Calculated properties

## strontium aluminum sulfide SrAl2S4 [Fddd], at 600 K
r2SCAN results
lattice thermal conductivity: 1.7 W/(m K)
isotopically pure lattice thermal conductivity: 1.7 W/(m K)
lattice thermal conductivity in 100 nm grains: 1.3 W/(m K)
lattice thermal diffusivity: 0.99 mm²/s
isochoric heat capacity: 1.69 MJ/(m³ K)
heat capacity weighted anharmonic linewidth percent of frequency: 3.1

## magnesium cobalt fluoride MgCoF4 [I41md], at 600 K
r2SCAN+U results
lattice thermal conductivity: 4.9 W/(m K)
isotopically pure lattice thermal conductivity: 4.9 W/(m K)
lattice thermal conductivity in 100 nm grains: 4.3 W/(m K)
lattice thermal diffusivity: 1.4 mm²/s
isochoric heat capacity: 3.49 MJ/(m³ K)
heat capacity weighted anharmonic linewidth percent of frequency: 4.2

## CuCoF4 [Cmmm]
r2SCAN+U results
formation energy: -2.09 eV/atom

## cobalt palladium fluoride CoPdF6 [R-3]
r2SCAN+U and HSE06 results
electronic permittivity: 3.91
ionic permittivity: 1.66
refractive index: 1.98
birefringence: 0.100
reflectance below the gap: 0.108
electronic polarisability: 11.4 Å³ per formula unit